{"formula": "AlN(0001), with NH2 on three in four of the top Al atoms and NH3 on the rest, carrying the product of N-H* + MoO2Br2 → N-MoO2Br* + HBr", "case": "reaction MoO2Br* + H2 → MoHO2* + HBr, 1.00 nm² cell, gas at 10 Pa", "xc": "transition-state theory on optB88-vdW//r2SCAN+rVV10", "remark": "not checked against measurements; an unconfirmed saddle; the adsorbed by-product has given its proton to another atom; the polar slab has an unscreened field; the precursor's own reaction is doubtful; with estimated vibrations", "common logarithm of the rate coefficient for the reverse process (per second) at 250 °C": 11.7}